Ni3Sn4 [C2/m] was studied in N12, where its formation enthalpy equals -0.4 eV/atom. Experimentally, it has a formation enthalpy of -168 kJ/mol (298 K). Within rev-vdW-DF2, Ba2CoO2Cl2 [I4/mmm] is found to have a formation enthalpy of -2.3 eV/atom. FePt3Ni8 [P2/m] was studied in SevenNet-l3i5 (machine-learned potential), where its formation enthalpy equals -0.1 eV/atom. YSe [P63mc] was studied in SCAN, where its formation enthalpy equals -1.5 eV/atom. Within r2SCAN+rVV10, BaZn3Si [P4/nmm] is found to have a formation enthalpy of -0.2 eV/atom. Within LDA, Cd4ZnS4Te [Imm2] (remark: doubtful: it includes the strain energy of another functional's geometry) is found to have a formation enthalpy of -0.6 eV/atom. Within PBEsol, Mg4ZnCdS6 [C2] is found to have a formation enthalpy of -1.2 eV/atom. Cs2KVBr6 [Fm-3m] (magnetic ordering: ferromagnetic) was studied in WC, where its formation enthalpy equals -1.6 eV/atom. Within PBEsol, Sr2GeO2Te2 [C2/m] is found to have a formation enthalpy of -1.7 eV/atom. TmZnIn [P63/mmc] was studied in MACE-MPA-0 (machine-learned potential), where its formation enthalpy equals -0.4 eV/atom. In2AgAu3Sn3 [P3m1] was studied in PBEsol, where its formation enthalpy equals -0.2 eV/atom. C8H9ClN2O3 [P-1] was studied in LDA (remark: doubtful: it includes the strain energy of another functional's geometry), where its formation enthalpy equals -0.5 eV/atom.